First-principles data

compound; space group; system; functional; remark; result
diamond cubic elemental silicon; Fd-3m; Hᵢ-Au_{Si} associate, charge +1, C1 symmetry, local vibrational mode: the highest of 2, mainly a stretch of Au-H; HSE06 at r2SCAN's lattice; -; ω_harm (64-site cell, 1 k-point) 1488 cm⁻¹
a-SiO₂ surface at a coverage of 4.1 OH/nm²; -; band of the antisymmetric Hf-Cl stretch of Cl bonded to Hf (one mode per cell) at the reacting site before the step O-H* + O-HfCl3* → (O)2HfCl2* + HCl (earlier: HfCl4 binds at O-H and loses Cl as HCl), 1.5 nm² supercell; rev-vdW-DF2; "such values missed their lab check in r2SCAN+rVV10; one small patch, and a learned potential made the glass; less sure, as it couples to atoms that were held"; harmonic frequency 322 cm⁻¹